First-principles data

C on N's site with added H near the interface of SiO2 on the polar faces of GaN (3.9 Å from the SiO2/Ga-face GaN(0001) interface (interface 1), on the GaN side) was studied in HISS (remark: one site in one model; not checked against measurements), where its defect passivation energy with a reservoir of H2 molecules and a mid-gap Fermi level in GaN (negative for an exothermic reaction) equals -0.35 eV.

P on Si's site with added H near the interface of SiO2 on the polar faces of 4H-SiC (3.2 Å into the 4H-SiC from interface 1, the Si face, (0001), of 4H-SiC against SiO2) was studied in r2SCAN meta-GGA (remark: one site in one model; not checked against measurements), where its ΔE_pass (molecular H2 reference, EF at 4H-SiC midgap, negative if exothermic) equals 1.90 eV.

Within r2SCAN meta-GGA, Mg on Ga's site with added H near the interface of Si3N4 on the polar faces of GaN (5.9 Å from the Si3N4/Ga-face GaN(0001) interface (interface 1), on the GaN side) (remark: one site in one model; not checked against measurements) is found to have a defect passivation energy with a reservoir of H2 molecules and a mid-gap Fermi level in GaN (negative for an exothermic reaction) of 0.14 eV.

Within HSE06 hybrid DFT, Si on As's site with added H near the interface of Al2O3 on As-terminated In0.5Ga0.5As(001) (at a depth of 3.8 Å in In0.5Ga0.5As, measured from interface 1 between its upper As-terminated (001) face and Al2O3) (remark: one site in one model; not checked against measurements) is found to have a defect passivation energy with a reservoir of H2 molecules and a mid-gap Fermi level in In0.5Ga0.5As (negative for an exothermic reaction) of -0.08 eV.

the N_Si–H complex near the Si(001)/Si4O5N2 interface (3.9 Å from interface 1 on the Si side) was studied in r2SCAN meta-GGA (remark: one site in one model; not checked against measurements), where its passivation energy relative to H2 molecules (negative if exothermic) with the Fermi level at Si midgap equals -0.86 eV.

V_O with 2 added H near the a-HfO2/a-SiO2 interface (distance from interface 1 into the amorphous HfO2: 5.5 Å) was studied in HISS (remark: one site in one model; a lower structure may be missing; the passivant doesn't stay bonded at the defect; not checked against measurements), where its reaction energy of passivation with H2 as the atomic reservoir, EF at midgap of amorphous HfO2 (negative if exothermic) equals -1.80 eV.

an N dangling bond back-bonded to two Si with H added, near the interface of Si3N4 with the polar faces of Al0.25Ga0.75N (5.3 Å into the a-Si3N4 layer from interface 1 with the (0001) metal face of Al0.25Ga0.75N) was studied in r2SCAN meta-GGA (remark: one site in one model; a lower structure may be missing; not checked against measurements), where its defect passivation energy with a reservoir of H2 molecules and a mid-gap Fermi level in Al0.25Ga0.75N (negative for an exothermic reaction) equals -2.02 eV.

V_O with 2 added H near the a-SiO2/a-InGaZnO4 interface (distance from interface 2 into the amorphous InGaZnO4: 0.7 Å) was studied in HISS (remark: one site in one model; includes a wider rearrangement of the stack; an unsure charge correction; a lower structure may be missing; the passivant doesn't stay bonded at the defect; not checked against measurements), where its reaction energy of passivation with H2 as the atomic reservoir, EF at midgap of amorphous InGaZnO4 (negative if exothermic) equals -4.19 eV.